* (1 1 0) intermetallic Zr4CrZn3 surface [P4/mmm, #123], 6.9 Å film: DFT (r2SCAN) mean density of states in a window of roughly ±0.2 eV centred on EF 0.708 states/eV per atom, spin polarization P close to the Fermi level -27.93 %, max. atomic spin moment ms 3.391 μB
* copper silicide Cu3Si [Pm-3m, #221], (1 1 1)-oriented surface, 10.4 Å film: hybrid DFT (HSE06) mean density of states in a window of roughly ±0.2 eV centred on EF 0.254 states/eV per atom
* intermetallic Mo2Ru4CuAl [R-3m, #166]: DFT (r2SCAN) mean density of states in a window of roughly ±0.2 eV centred on EF 0.229 states/eV per atom
* YRu2GeSi, slab model of the (100) surface, about 8 Å thick, with Co for the outermost Ru: DFT (r2SCAN) (remark: doubtful) mean density of states in a window of roughly ±0.2 eV centred on EF 0.408 states/eV per atom, spin polarization P close to the Fermi level -1.48 %, max. atomic spin moment ms 1.781 μB